Formula & Space group & System & Method & Remark & Result \\
\hline
MnK$_6$Te$_4$ & P6$_3$mc & - & SCAN0 & - & calculated widest gap in the density of states around E$_F$ 3.072 eV; calculated energy gap between occupied and unoccupied states 3.072 eV; largest atomic spin magnetic moment 4.531 μ_B \\
InZn$_3$ & - & (001) slab, approximately 8 Å thick, with Cd on the outermost In sites & LDA & doubtful & average DOS within approximately ±0.2 eV of the Fermi level 0.394 states/eV per atom \\
Pb4S3Se & P21/m & (010) surface, 4.2 Å film & r2SCAN & - & calculated direct band gap 2.141 eV \\
(010)-oriented GaVO$_3$ surface & Cmcm & slab thickness = 6.0 Å & r2SCAN & not the ground state & largest atomic spin magnetic moment 1.613 μ_B \\
Ga$_2$InTeSe$_2$ & Cm & 2D slab, 1-layer & rVV10 & - & average electron effective mass 0.15 m0 \\
Ca2SnTe3 & Immm & - & PBEsol & - & ΔH$_f$ -1.18 eV per atom \\
Na2Ta2Se3Te & Cm & - & PBEsol & - & volume 21.0 Å³/atom \\
Ni$_5$Co$_5$Fe$_2$ & C2/m & - & r2SCAN & - & average DOS within approximately ±0.4 eV of the Fermi level 0.775 states/eV per atom; spin polarisation near the Fermi level -65.18 %; largest atomic spin magnetic moment 3.041 μ_B \\